Ti solute atom in the Σ9 (221)/[1-10] symmetric tilt GB of face-centred cubic Rh, one solute atom per 0.87 nm² | PBEsol (remark: the same calculation in r2SCAN missed its lab check) | solute binding energy at the most stable site relative to a substitutional site in bulk Rh, negative if bound: -0.18 eV